Computed values

monoclinic TaTe2 in C2/m, No. 12, under uniaxial strain of -4.5% in the [100] direction
functional: PBE+D3(BJ)
longest Ta–X distance (X = first-shell neighbor): 2.891 angstrom
average lateral strain: 1.127 %

TaNbO5 in P2/m, No. 10, -1% (010) biaxial strain
functional: PBEsol
longest Ta–X distance (X = first-shell neighbor): 2.046 angstrom
(010) out-of-plane strain: 0.327 %

Ta2O5 in Pmm2, No. 25, +1.6% (001) biaxial strain
functional: LDA
longest Ta–X distance (X = first-shell neighbor): 2.368 angstrom
(001) out-of-plane strain: -0.964 %

TaMo3S6Se2 in Pm, No. 6, -1% (001) biaxial strain
functional: PBE+D3(BJ)
longest Ta–X distance (X = first-shell neighbor): 2.559 angstrom
(001) out-of-plane strain: 0.335 %

Ti2TaNi2PdGe3 in Amm2, No. 38
functional: PBEsol
longest Ta–X distance (X = first-shell neighbor): 3.274 angstrom

Li2TaNbO6 in C2, No. 5, +1.5% (001) biaxial strain
functional: PBE
longest Ta–X distance (X = first-shell neighbor): 2.087 angstrom
(001) out-of-plane strain: 0.947 %

Ta2NbN3 in Cm, No. 8, -1.6% (001) biaxial strain
functional: PBE
longest Ta–X distance (X = first-shell neighbor): 2.256 angstrom
(001) out-of-plane strain: 0.961 %

YLuTa2O8 in P2, No. 3, +1.2% (010) biaxial strain
functional: r2SCAN
longest Ta–X distance (X = first-shell neighbor): 2.225 angstrom
(010) out-of-plane strain: -1.202 %

TiTa in Cmmm
functional: PBE
longest Ta–X distance (X = first-shell neighbor): 2.842 angstrom

Ta4WTi2C7 in Cm, No. 8, -1.6% (001) biaxial strain
functional: r2SCAN
longest Ta–X distance (X = first-shell neighbor): 2.239 angstrom
(001) out-of-plane strain: 0.990 %

WTaIrPt in Pmm2, No. 25, at 8 GPa
functional: r2SCAN
longest Ta–X distance (X = first-shell neighbor): 2.838 angstrom
relative change in volume ΔV/V0: -2.425 %

Y2TaNbO8 in Immm, at 10 GPa
functional: PBE
longest Ta–X distance (X = first-shell neighbor): 2.034 angstrom
relative change in volume ΔV/V0: -5.207 %

Ta2NbAl9 in Fmmm, No. 69, under uniaxial strain of +0.8% in the [001] direction
functional: PBE
longest Ta–X distance (X = first-shell neighbor): 2.891 angstrom
average lateral strain: -0.107 %

Ta3VO10 in Amm2, No. 38, +1.6% (001) biaxial strain
functional: r2SCAN
longest Ta–X distance (X = first-shell neighbor): 2.034 angstrom
(001) out-of-plane strain: -1.010 %

TaVSe5 in Pm, No. 6, at 1.5 GPa
functional: PBE+D3(BJ)
longest Ta–X distance (X = first-shell neighbor): 2.620 angstrom
relative change in volume ΔV/V0: -6.202 %

TaW2 in Fmmm, +0.75% uniaxial strain along [010]
functional: PBE
longest Ta–X distance (X = first-shell neighbor): 2.811 angstrom
average lateral strain: -0.240 %